{"formula": "reaction Ir(C2H4)2(acac)* → Ir(C2H4)(acac)* + C2H4* on Ir(111) precovered with 2.5 acac per nm²", "case": "1.61 nm² cell, acac: acetylacetonate", "xc": "harmonic transition-state theory on r²SCAN+rVV10//rev-vdW-DF2", "remark": "the same calculation in rev-vdW-DF2 missed its lab check on clean surfaces' barriers; the barrier may be far too high, as the path may not begin at the reactant's lowest pose; may be too fast, as any rise to the separated fragments isn't counted", "base-10 logarithm of the forward reaction rate constant in s⁻¹ at 200 °C": -2.5, "base-10 logarithm of the forward reaction rate constant in s⁻¹ at 300 °C": -0.2, "base-10 logarithm of the forward reaction rate constant in s⁻¹ at 400 °C": 1.4, "log₁₀ of the reaction probability per gas-surface collision at 300 °C, without blocking by the layer": -9.3}
{"formula": "reaction Rh(cod)(Cp)* + H* → Rh(cod)* + CpH* on Rh(111) precovered with 10.2 H per nm²", "case": "1.57 nm² cell, cod: 1,5-cyclooctadiene", "xc": "harmonic transition-state theory on optB88-vdW//rev-vdW-DF2", "remark": "the same calculation in rev-vdW-DF2 missed its lab check on clean surfaces' barriers; a lower path may have been missed; only an estimate, as no saddle converged; may be too fast, as any rise to the separated fragments isn't counted", "log₁₀(k1/s⁻¹), forward step, per site with θ = 1 for each adsorbed reactant, T = 200 °C": 3.4, "log₁₀(k1/s⁻¹), forward step, per site with θ = 1 for each adsorbed reactant, T = 300 °C": 5.0, "log₁₀(k1/s⁻¹), forward step, per site with θ = 1 for each adsorbed reactant, T = 400 °C": 6.1}